| compound | case | method | remark | activation entropy at 298 K and 1 bar (from separated reactants, singlet path) [J/(mol K)] | zero-point contribution to the activation enthalpy (from separated reactants, singlet path) [kJ/mol] |
|---|---|---|---|---|---|
| vapor-phase ligand metathesis of TaCl5 with Si2H6 giving TaHCl4 and SiH3SiH2Cl | - | ωB97X-D3(BJ) | - | -158.6 | 5.6 |
| vapor-phase ligand metathesis of TiF4 with SiH2Cl2 giving TiClF3 and SiH2ClF | - | ωB97X-D3(BJ) | - | -157.9 | 3.9 |
| gas-phase reaction Ru(cyclo[CHCHCHCHN])(EtCp) + Si(NH2)4 → Ru(NHSi(NH2)3)(EtCp) + cyclo[CHCHCHCHNH] | second reactant: a molecular model of an amino group; surface modeled: silicon nitride | ωB97X-D3(BJ) | another of the model's groups binds in the highest saddle, which may lie too low | -182.8 | -6.2 |
| insertion reaction GeH4 + SiCl2 → GeH3SiHCl2 in the gas phase | - | ωB97X-D3(BJ) | - | -135.9 | 2.5 |